DFT results

Q: What does r2SCAN+rVV10 give for a C atom (bonded to 3 H and Ga; one of 2 alike) of intact adsorbed GaMe3 on clean m-ZrO2(-111) (areal coverage of 0.75 per square nanometer)?
A: The length of the shortest carbon–hydrogen bond is 1.09 Å, the maximum C–H bond length is 1.10 Å, the d_C-Ga is 2.00 Å and the vertical offset Δz from the highest non-H atom of the pre-adsorption surface is 2.0 Å.

Q: What does DFT (r2SCAN) give for an N vacancy with added F near the Si3N4/Si(001) interface (at a depth of 2.1 Å in amorphous Si3N4 from interface 1) (remark: one site in one model; includes a wider rearrangement of the stack; the defect moves or rebonds away from this site; not checked against measurements)?
A: The dissociation energy for release of a free F atom, defect charge q = 0 in both initial and final states is 7.81 eV, the F detachment energy to a free atom (electron chemical potential at Si midgap, positive if bound) is 7.81 eV and the F binding energy with respect to the isolated atom, Fermi energy at the conduction-band edge of Si (positive if binding is favourable) is 7.81 eV.

Task: estimate the harmonic transition-state theory on optB88-vdW//rev-vdW-DF2 result for the elementary step Hf(NH2)Cl2* → Hf(NH)Cl2* + H* at the Hf/N-terminated (100) surface of HfN (remark: the same calculation in rev-vdW-DF2 missed its lab check on barriers; the barrier may be too low, as DFT didn't follow the whole path).
Answer: log10(k_f/s⁻¹) at 200 °C 7.4, log10(k_f/s⁻¹) at 300 °C 8.4, log10(k_f/s⁻¹) at 400 °C 9.0 and base-10 logarithm of the per-site reverse rate constant in s⁻¹ at 300 °C and unit coverages 2.9

Task: estimate the r2SCAN molecular dynamics result for one impact of a neutral 75 eV Ar atom on clean W(110) surface (0° off-normal, 0 K slab, initial line of flight 0.87 Å from W in the top layer and 0.84 Å from W at z = 2.1 Å, depth z positive into the slab from the outermost host atom) (remark: one trajectory, not a mean).
Answer: projectile kinetic energy E_k at time 0.7 fs 75.02 eV, projectile kinetic energy E_k at time 4.1 fs 74.98 eV, projectile kinetic energy E_k at time 7.5 fs 74.76 eV, projectile kinetic energy E_k at time 10.9 fs 73.69 eV, projectile kinetic energy E_k at time 14.4 fs 66.67 eV and projectile kinetic energy E_k at time 18.4 fs 34.54 eV

Q: What does LAK on r2SCAN geometries give for an O atom (bonded to 2 In and 1 Ga; 3.31 Å from the defect) at interstitial H (charge +1; as a hydroxyl; nearest metals In at 2.6 Å, Zn at 2.7 Å, In at 2.8 Å, Zn at 2.9 Å and In at 3.0 Å) in amorphous In-Ga-Zn oxide (In:Ga:Zn = 1:2:1) (remark: such values missed their lab check; a learned potential made the glass)?
A: The ¹⁷O QCC (C_Q) is 5.07 MHz.

Q: What does PBEsol ΔSCF on r2SCAN+rVV10 geometries give for a C atom (in C5H7NiO2; bonded to 3 H and C; one of 2 alike) of the adsorbed product of the step Si-H* + Ni(acac)2 → Si-Ni(acac)* + Hacac on Si(100)-(2×1), with one H on each dimer atom (coverage 0.85 per nm²) (remark: its lab check passed, but had no case like this; the product may have lower forms)?
A: The binding energy E_b of the carbon 1s level with respect to the vacuum level of the surface without adsorbates (calibrated to one measured line) is 289.68 eV.

Q: What does PBE0-D3(BJ)/SMD//B3LYP-D4 give for the transformation of Ga(NH2)2(NH3)(NHGa(NH2)2(NH3)) into GaF(NH2)2(NH3) and Ga(NH2)3(NH3) by reaction with HF under aqueous conditions (pure water as a continuum only, non-dissociated solutes at 1 mol/L) (remark: checked against only a few measurements; the continuum hydrates HF too weakly)?
A: The Δ_rG(25 °C) is -66.3 kJ/mol.

Task: estimate the hybrid DFT (HSE06) result for a regular Si-Si bond with added H and OH near the interface of Si4O5N2 on Si(001) (at a depth of 0.1 Å in amorphous Si4O5N2 from interface 2) (remark: one site in one model; its depth differs with its charge; this method missed its lab check).
Answer: 29Si isotropic hyperfine interaction at the main spin-bearing atom, charge state +1 -362.1 MHz

Q: What does r2SCAN+rVV10 give for NH2 on H-terminated 4H-SiC(000-1), all top-layer C dangling bonds capped by H (coverage 1.02 per nm², reacted: NH3 (with H from the surface, unbound)) (remark: not checked against measurements; other products may be lower)?
A: The energy of reactive adsorption from the gas phase, negative for exothermic adsorption is -0.64 eV.

Q: What does LAK ΔSCF on r2SCAN geometries give for an In atom (with a share of the trapped electrons; neighbours O at 2.14, 2.20, 2.21 and 2.38 Å; nearest metal Zn at 2.81 Å; 1.89 Å from the defect) at an O vacancy with one H 2.2 Å away (charge -1; as H on metal; the missing O was bonded to 1 In and 3 Zn; the metals nearest to the vacant site are Zn at 1.6 Å, In at 1.9 Å, Zn at 2.1 Å, Zn at 2.2 Å and Zn at 3.2 Å) in amorphous In-Zn mixed oxide with a molar In-to-Zn ratio of 1:3 (remark: not checked against measurements; a learned potential made the glass; the structure isn't a minimum in HSE06; it may ionize in a larger cell; metals trap two of the electrons, and in HSE06 such forms are almost never as stable as charge +1; without the cell's charged background, about 0.2 eV higher per unit of positive charge)?
A: The In 3d binding energy relative to the average for indium in the defect-free film is -0.52 eV.

Task: estimate the r2SCAN+rVV10 result for the ligand transfer F* + AlCl3 → Cl* + AlFCl2, which hands Cl to a top Li atom (originally bonded to 5 F) on LiF(100) (1.18 nm² cell) (remark: not checked against measurements).
Answer: adsorption energy of the unreacted molecule (negative = exothermic) -1.88 eV, net reaction energy including product desorption, relative to the separated reactants 0.06 eV, E(adsorbed products) − E(separated reactants) -1.78 eV and desorption energy of the product molecule 1.84 eV

Q: What does r2SCAN+rVV10 on rescaled r2SCAN geometries give for hydrogen interstitial migration in HfB2 (space group P6/mmm, hexagonal) (remark: not checked against measurements)?
A: The classical (001) in-plane migration barrier (no ZPE) is 0.57 eV and the diffusion barrier in the (001) plane with r2SCAN zero-point correction is 0.54 eV.

Q: What does HISS give for an O vacancy near the interface of SiO2 on 4H-SiC(1-100) (0.4 Å into the amorphous SiO2 from interface 1, at a site bonded to 2 Si, Fermi level at the VBM of 4H-SiC, against O2 molecules) (remark: one site in one model; its rebonding leaves an atom further out short of a bond; involves a charge that breaks a bond of the interface's own; not checked against measurements)?
A: The formation energy, charge state -1 is 8.65 eV and the formation energy, charge state -2 is 12.40 eV.

Q: What does harmonic transition-state theory on RPBE//rev-vdW-DF2 give for the reaction Ir(CH2CHCHCH2)(Cp)* → Ir(CH2CHCHCH2)* + (Cp)* on Ir(111) precovered with 7.4 O per nm² (1.61 nm² cell) (remark: any barrier to entering the layer is left out; DFT didn't follow the whole path; may be too fast, as any rise to the separated fragments isn't counted)?
A: The decadic logarithm of the reactive sticking coefficient at 300 °C in the absence of blocking by the layer is -22.1.

Task: estimate the r2SCAN+rVV10//rev-vdW-DF2 result for the reaction Ti(N(CH3)2)3Cp(g) + 2 SiH2Cl2(g) → TiSi2(s) + CpH(g) + 3 CH3NCH2(g) + H2(g) + 4 HCl(g) (remark: this method missed its lab check, putting depositions too far uphill).
Answer: electronic energy change of the reaction, ΔE 7.86 eV, free energy change of the reaction at 200 °C, 1 bar of each gas 3.29 eV, free energy change of the reaction at 300 °C, 1 bar of each gas 2.45 eV and free energy change of the reaction at 400 °C, 1 bar of each gas 1.62 eV

Task: estimate the LAK on r2SCAN geometries result for an O atom (bonded to 1 In, 2 Ga and 1 Zn; 2.92 Å from the defect) at an O vacancy (charge +2; the missing O was bonded to 3 Ga; nearest metals Ga at 1.6 Å, Ga at 2.1 Å, Ga at 2.7 Å, Ga at 2.7 Å and In at 3.2 Å) in a-InGaZnO4 (cooling rate 3 K/ps) (remark: such values missed their lab check; a learned potential made the glass; includes a lasting rearrangement of the glass).
Answer: ¹⁷O QCC (C_Q) -2.30 MHz

Task: estimate the r2SCAN on PBEsol geometries result for randomly placed Si atoms on Zr sites in ZrSi2 (space group Cmcm) (11.8 per 100 lattice sites, or 35% of the Zr sites) (remark: the lattice partly rebuilt itself on relaxing; not fully relaxed).
Answer: N(E_F) 0.28 states/(eV atom)

Q: What does RPBE + harmonic transition-state theory on rescaled rev-vdW-DF2 geometries and vibrations give for N diffusing outward at the Mo(111) surface (N_sub → N_ads between lowest-energy sites, starting depth ≤ 2.15 Å, weakest-bound of 5 adatoms per cell (9.7 nm⁻²), the rest coadsorbed) (remark: not checked against measurements; the layer reconstructs the surface, and other reconstructions may be lower; metastable, as a structure with one of the layer's atoms under the surface lies lower; a whole plane shifted sideways, so it may depend on the slab's size; rough, as the saddle is mainly a motion of other atoms; the saddle leads to a state with another adatom moved)?
A: The log₁₀ k (T = 200 °C, k in s⁻¹) is 1.1, the log₁₀ k (T = 300 °C, k in s⁻¹) is 3.2 and the log₁₀ k (T = 400 °C, k in s⁻¹) is 4.7.

Q: What does rev-vdW-DF2 give for Ni(iPr-amd)2 adsorbed on Ni/Si-terminated NiSi(010) (axes b < a < c) (iPr-amd: N,N'-diisopropylacetamidinate) (remark: this method missed its lab check; the surface itself rearranges)?
A: The adsorption energy E_ads (negative = bound) is -3.66 eV and the E_f (vs. Ni(s), CH4(g), NH3(g), H2(g)) is 11.33 eV.

Q: What does r2SCAN with half a core hole give for an O atom (neighbours Zn at 1.95 Å (which has 4 O), Zn at 2.01 Å (4 O), Zn at 2.01 Å (4 O), In at 2.19 Å (5 O)) in amorphous In-Zn mixed oxide with a molar In-to-Zn ratio of 1:5 (defect-free quenched configuration #2, spectral broadening 1 eV, measured ZnO peak used as the energy calibration standard) (remark: such values missed their lab check; a learned potential made the glass)?
A: The O K-edge absorption onset at a cross section of 0.25 Mb is 531.61 eV, the centre of gravity of the oxygen K-edge X-ray absorption spectrum over 528–548 eV is 538.82 eV, the energy position of peak 1 of 4 in the O K-edge X-ray absorption near-edge structure is 534.1 eV, the O K-edge XAS peak position (peak 2 of 4) is 536.4 eV, the E_peak (O K-edge absorption, peak 3 of 4) is 540.6 eV and the energy of the 4th of 4 peaks in the oxygen K-edge X-ray absorption spectrum is 545.3 eV.

Q: What does r2SCAN with a full core hole give for an O atom (neighbours Ga at 1.89 Å (which has 5 O), In at 2.14 Å (6 O), In at 2.18 Å (6 O), In at 2.48 Å (6 O)) in In-Ga-Zn oxide (amorphous, 2:1:1 metal atomic ratio) (defect-free quenched configuration #8, spectral broadening 1 eV, measured ZnO peak used as the energy calibration standard) (remark: such values missed their lab check; a learned potential made the glass)?
A: The O K-edge absorption onset at a cross section of 0.25 Mb is 532.07 eV, the centre of gravity of the oxygen K-edge X-ray absorption spectrum over 528–548 eV is 538.38 eV, the energy position of peak 1 of 3 in the O K-edge X-ray absorption near-edge structure is 533.9 eV, the O K-edge XAS peak position (peak 2 of 3) is 536.5 eV and the E_peak (O K-edge absorption, peak 3 of 3) is 539.1 eV.

Q: What does hybrid DFT (HSE06) give for aluminum-site scandium adjacent to aluminum-site scandium (Sc_Al–Sc_Al) in AlN (charge-state-specific ground-state geometry) (remark: not checked against measurements)?
A: The change in defect formation energy at -1.5% volumetric strain under hydrostatic deformation, charge state 0 is 278 meV, the change in defect formation energy at +1.5% volumetric strain under hydrostatic deformation, charge state 0 is -271 meV, the formation enthalpy change of the defect in charge state 0 with -2% equibiaxial strain in the (001) plane is 722 meV, the formation enthalpy change of the defect in charge state 0 with +2% equibiaxial strain in the (001) plane is -751 meV, the change in defect formation energy at -1% strain under uniaxial stress along [100] for charge state 0, most favorable orientation is 126 meV and the change in defect formation energy at +1% strain under uniaxial stress along [100] for charge state 0, most favorable orientation is -138 meV.

Task: estimate the r2SCAN+rVV10 result for a freestanding (111)-oriented monoclinic ZrO2 (P21/c) thin film with a thickness of 6 cation layers (no adsorbates, 1 Si_Zr per 49 Å² supercell, dopants in the mid-film layers) (remark: not checked against measurements).
Answer: average bond-vector change from doping in the 1-from-surface cation layer, both-face mean 0.04 Å, average bond-vector change from doping in the 2-from-surface cation layer, both-face mean 0.12 Å and average bond-vector change from doping in the 3-from-surface cation layer, both-face mean 0.29 Å

Q: What does r2SCAN on HSE06 geometries give for magnesium-site zirconium (Zr_Mg) in MgO (charge +1, spin 1/2, about D4h symmetry, nucleus: Zr with 6 O at 2.10 to 2.18 Å, part of the defect and with the most spin) (remark: hardly checked against measurements for such a metal; much of the isotropic part may be the PAW potential's error; the isotropic part is numerically unsure by about 3 MHz; the orbital term is left out, and may be large; the isotropic part lacks core polarization; in a test radical the isotropic part was over 25% off the all-electron value)?
A: The isotropic component of the ⁹¹Zr hyperfine tensor is 139 MHz.

Task: estimate the DFT (r2SCAN) result for an O atom (neighbours Ga at 1.92 Å (which has 3 O), In at 2.19 Å (6 O), In at 2.21 Å (5 O), In at 2.42 Å (6 O); 2.7 Å from the defect) at an O vacancy (charge 0; the missing O was bonded to 2 In and 2 Ga; nearest metals Ga at 1.6 Å, Ga at 1.7 Å, In at 2.6 Å, In at 2.8 Å and Ga at 3.4 Å) in amorphous In-Ga mixed oxide with a molar In-to-Ga ratio of 2:1 (remark: not checked against measurements; a learned potential made the glass; includes a lasting rearrangement of the glass; with the core hole its sign may differ).
Answer: initial-state O 1s core-level shift (CLS) from the mean O binding energy in the defect-free film 0.72 eV and defect-induced initial-state shift in the O 1s binding energy of the same atom 0.28 eV

Q: What does ωB97M-V/SMD//B3LYP-D4 give for the Si-N cleavage reaction in silicon nitride wet etching by aqueous HF2⁻ (model cluster SiF3-N(SiH3)2) (2 added explicit waters, c(etchant) = 1 mol/L, along the associative path) (remark: this method missed its lab check)?
A: The Gibbs energy ΔG at 25 °C of the third intermediate (an adduct) referenced to infinitely separated reactants is -70.7 kJ/mol, the Gibbs free energy change at 25 °C on going from the separated reactants to transition state 4 (breaking of the Si-N bond) is -57.0 kJ/mol and the G_rel of the product complex (25 °C, reference: infinitely separated reactants) is -77.2 kJ/mol.

Q: What does r2SCAN on HSE06 geometries give for Cd on Ga's site next to Cd on Ga's site in wurtzite GaN (space group P63mc) (charge +1, spin 3/2, about C1 symmetry, nucleus: Ga with 4 N at 1.94 Å, 3.86 Å from the atom with the most spin)?
A: The ⁶⁹Ga quadrupolar coupling constant C_Q is 6.79 MHz and the atomic spin population (Voronoi partitioning) is -0.003 electrons.

Q: What does r2SCAN with semicore states give for an O atom (bonded to 3 Ga at 1.79 to 1.97 Å) in amorphous Ga2O3 (defect-free, quenched sample 8) (remark: such values missed their lab check; a learned potential made the glass)?
A: The ¹⁷O QCC (C_Q) is 3.12 MHz.

Q: What does r2SCAN+rVV10 give for a surface Al atom (bonded to 3 O, and to N of the adsorbate; 2.1 Å below the adsorbate-free surface's top heavy atom; one of 2 alike) beside the adsorbed product of the step O-H* + Hf(NEtMe)4 → O-Hf(NEtMe)3* + HNEtMe on chlorinated α-Al2O3(0001) surface holding 5.1 bridging OH and 5.1 terminal Cl per nm² (areal coverage of 0.73 per square nanometer) (remark: the product may have lower forms)?
A: The length of the shortest aluminum–oxygen bond is 1.75 Å, the maximum Al–O bond length is 1.78 Å and the bond length between surface Al and adsorbate N is 1.91 Å.

Q: What does DFT-PBEsol give for the band of the Ga-O stretch of O bonded to Ga and Mo (mixed with the skeletal bend at Mo bonded to Cl and three O; one mode per cell) at the reacting site after the step O-H* + MoO2Cl2 → O-MoO2Cl* + HCl on OH/H-terminated GaAs(110) (one OH on each surface Ga, one H on each surface As) (slab model with a cell area of 1.4 nm²) (remark: not checked against measurements; the product may have lower forms)?
A: The IR intensity per cell with the field normal to the surface is 2.1 km/mol.

Task: estimate the transition-state theory on HSE06-D3(BJ)//r2SCAN+rVV10 result for the reaction O-H* + Si3H8 → O-SiH2(SiH3)* + SiH4 (first ligand exchange) on amorphous SiO2 with 4.1 OH per nm² (1.45 nm² cell) (remark: r2SCAN+rVV10 missed its lab check on barriers; one patch of a glass that a learned potential made).
Answer: log10 reaction rate (s⁻¹ per free site, from the gas, 1 Torr, 100 °C) -14.7, log10 reaction rate (s⁻¹ per free site, from the gas, 1 Torr, 200 °C) -11.7, log10 reaction rate (s⁻¹ per free site, from the gas, 1 Torr, 300 °C) -9.6, log10 reaction rate (s⁻¹ per free site, from the gas, 1 Torr, 400 °C) -8.2, log10 of the first-order rate constant in s⁻¹ for barrier crossing from the adsorbed state at 100 °C -13.0 and log10 of the first-order rate constant in s⁻¹ for barrier crossing from the adsorbed state at 200 °C -7.7

Task: estimate the DFT-PBEsol result for selenium-site oxygen adjacent to selenium-site phosphorus (O_Se–P_Se) in 2H-WSe2 (2H polytype, at the measured lattice, charge -1, C3v symmetry, local vibrational mode: the highest of 5).
Answer: harmonic wavenumber ν̃ 534 cm^-1